Calculations on Sr2Ag3Sn [Pmc21] with r2SCAN yield a bulk modulus of 45 GPa.

Calculations on MgZr2Ni2 [P4/mbm] with r2SCAN yield a bulk modulus of 118 GPa.